DFT results

LaCo4P12 (space group Im-3)
functional: r2SCAN meta-GGA
net magnetic moment: 0.00 μB/atom